Simulation summary

Neutral V_{S} (site 2 of 3) in Cd₅S₃Te₂ in #8 (30-atom simulation cell, with respect to the elemental phases) was studied in vdW-DF3-opt2 (remark: doubtful: it includes the strain energy of another functional's geometry), where its formation energy equals 2.80 eV. Neutral Hᵢ in VW₂B₂ in #127 (30-atom simulation cell, with respect to the elemental phases) was studied in SG4 (remark: doubtful: it includes the strain energy of another functional's geometry), where its formation energy equals 0.72 eV. Neutral V_{Pd} (site 2 of 4) in HfPd₉Bi₂ in #123 (24-atom simulation cell, with respect to the elemental phases) was studied in optPBE-vdW (remark: doubtful: it includes the strain energy of another functional's geometry), where its formation energy equals 0.34 eV. Neutral Hf_{Te} in Hf₂NbTe₂ in #139 (25-atom simulation cell, with respect to the elemental phases) was studied in PET-OMat-S (machine-learned potential) (remark: doubtful: it includes the strain energy of another functional's geometry), where its formation energy equals 2.94 eV. Within PBEsol, neutral V_{S} (site 1 of 7) in CdZn₇S₇Se in #6 (32-atom simulation cell, with respect to the elemental phases) is found to have a formation energy of 3.83 eV. Within SevenNet-0 (machine-learned potential), neutral In_{Pd} in PdNi₂InSb in #156 (30-atom simulation cell, with respect to the elemental phases) is found to have a formation energy of 0.55 eV. Within r2SCAN, neutral V_{N} (site 2 of 4) in Ga₂AlN₂As in #6 (24-atom simulation cell, with respect to the elemental phases) is found to have a formation energy of 2.33 eV. Neutral Mg_{P} in BaMg₂P₂ in #139 (45-atom simulation cell, with respect to the elemental phases) was studied in PET-OMAD-S (machine-learned potential), where its formation energy equals 3.42 eV. Within r2SCAN, neutral Cuᵢ in Y₃NiCu₂Al₃ in #157 (27-atom simulation cell, with respect to the elemental phases) is found to have a formation energy of 1.46 eV. Within SG4, neutral V_{Cd} (site 4 of 5) in Cd₅ZnS₃Se₃ in #6 (24-atom simulation cell, with respect to the elemental phases) is found to have a formation energy of 3.43 eV. Neutral V_{Nb} in Nb₂CN in #36 (32-atom simulation cell, with respect to the elemental phases) was studied in r2SCAN, where its formation energy equals 4.24 eV. Within r2SCAN+rVV10, neutral Iᵢ in Tl₃In₂I₅ in #12 (30-atom simulation cell, with respect to the elemental phases) is found to have a formation energy of 0.11 eV.